Calculated properties

Q: What does HSE06 hybrid DFT give for WSn3S5Se3 (Cm)?
A: The calculated band gap is 0.00 eV.

Task: estimate the DFT (PBEsol) result for HfTiZr4In4 (P4/m).
Answer: calculated band gap 0.00 eV

Task: estimate the HSE06 hybrid DFT result for NdY2O4Cl (P4/mmm).
Answer: calculated band gap 2.57 eV

Q: What does optB88-vdW give for Sb8Se9 (R-3m) ((0001) in-plane biaxial strain of +1%)?
A: The calculated band gap is 0.00 eV.

Q: What does r²SCAN+SOC give for Zr10CrW (P-1) ((001) in-plane biaxial strain of +1.6%)?
A: The calculated band gap is 0.00 eV.

Task: estimate the SCAN+rVV10 result for CaSiP2O8 (C2/c) (-1.2% [001] uniaxial strain).
Answer: calculated band gap 6.45 eV

Q: What does LDA+SOC give for Y2FeAu (P4/mmm) (+1.5% (001) biaxial strain, out-of-plane dimension fixed)?
A: The calculated band gap is 0.00 eV.

Q: What does HSE06+D3 give for TiZr3S4Se4 (P3m1) (+1% [1-100] uniaxial strain)?
A: The calculated band gap is 0.93 eV.

Q: What does HSEsol give for MoAu3 (R-3m)?
A: The calculated band gap is 0.00 eV.

Q: What does HSE06 hybrid DFT give for Mn2CrGeS6 (R3) (+1.5% [0001] uniaxial strain)?
A: The calculated band gap is 0.00 eV.

Q: What does RS-DDH give for Sr2Zr3O8 (C2/m) (at a pressure of 4 GPa)?
A: The calculated band gap is 6.53 eV.

Q: What does MS0 give for SnGePb10 (P3m1)?
A: The calculated band gap is 0.00 eV.